According to PBEsol on HSE06 geometries, Bi on Si's site next to C on Si's site in diamond cubic Si (Fd-3m) (charge 0, spin 1/2, about C3v symmetry, nucleus: Si with 4 Si at 2.35 to 2.36 Å, 8.14 Å from the atom with the most spin, mean of 3 alike) (remark: the isotropic part lacks core polarization) has an isotropic ²⁹Si hyperfine coupling a of -17.7 MHz and an axial ²⁹Si hyperfine coupling b (A∥ = a + 2b) of -1.05 MHz.
At the HSE06 level, a defect pair of Ga substituting for Si and Cl substituting for C (Ga_Si–Cl_C) in 4H-SiC (4H polytype, charge -1, spin 1/2, on the hexagonal site of C and the hexagonal site of Si, about C1 symmetry, nucleus: Si with 4 C at 1.88 to 1.89 Å and 1 Si at 2.64 Å, 2.64 Å from the atom with the most spin) (remark: the isotropic part lacks core polarization) shows an isotropic ²⁹Si hyperfine coupling a of -31.8 MHz and an axial ²⁹Si hyperfine coupling b (A∥ = a + 2b) of -1.16 MHz.
According to r2SCAN on HSE06 geometries, a defect pair of Si on the N site and Si on the N site (Si_N–Si_N) in β-Si3N4 (charge -1, spin 1/2, on the N site with 3 Si at a mean 1.73 Å and the N site with 3 Si at a mean 1.73 Å, about C1 symmetry, nucleus: Si with 3 N at 1.73 Å and 1 Si at 2.19 Å, 3.81 Å from the atom with the most spin) (remark: this charge is never the stable one; the isotropic part lacks core polarization) has an isotropic ²⁹Si hyperfine coupling a of -38.4 MHz and an axial ²⁹Si hyperfine coupling b (A∥ = a + 2b) of -1.84 MHz.
At the DD-PBE0 on HSE06 geometries level, Cr on Si's site in Si2N2O (Cmc21) (charge -1, spin 3/2, about C1 symmetry, nucleus: Si with 1 O at 1.62 Å and 3 N at 1.66 to 1.74 Å, 3.02 Å from the atom with the most spin) (remark: the isotropic part lacks core polarization) shows an isotropic ²⁹Si hyperfine coupling a of -6.25 MHz and an axial ²⁹Si hyperfine coupling b (A∥ = a + 2b) of -0.61 MHz.
At the r2SCAN on HSE06 geometries level, interstitial Mn in zinc-blende SiGe (F-43m) (an ordered alloy, charge +2, spin 5/2, about Td symmetry, nucleus: Si with 4 Ge at 2.40 Å, 6.07 Å from the atom with the most spin, mean of 12 alike) (remark: the isotropic part lacks core polarization) shows an isotropic ²⁹Si hyperfine coupling a of -0.55 MHz and an axial ²⁹Si hyperfine coupling b (A∥ = a + 2b) of -0.23 MHz.
According to PBEsol on HSE06 geometries, a defect pair of the H interstitial and La substituting for Hf (H_i–La_Hf) in zircon-type HfSiO4 (charge +1, spin 1/2, about C1 symmetry, nucleus: Si with 4 O at 1.60 to 1.65 Å, 1.65 Å from the atom with the most spin) (remark: the defect's images may have set the spin's place; the isotropic part lacks core polarization) has an isotropic ²⁹Si hyperfine coupling a of 19.1 MHz and an axial ²⁹Si hyperfine coupling b (A∥ = a + 2b) of -0.76 MHz.
According to r2SCAN on HSE06 geometries, a defect pair of S substituting for O and N substituting for O (S_O–N_O) in alpha-quartz SiO2 (charge 0, spin 1/2, about C1 symmetry, nucleus: Si with 2 O at 1.61 to 1.62 Å, 1 N at 1.68 Å and 1 S at 2.09 Å, 1.68 Å from the atom with the most spin) (remark: the isotropic part lacks core polarization) has an isotropic ²⁹Si hyperfine coupling a of 35.6 MHz and an axial ²⁹Si hyperfine coupling b (A∥ = a + 2b) of -0.67 MHz.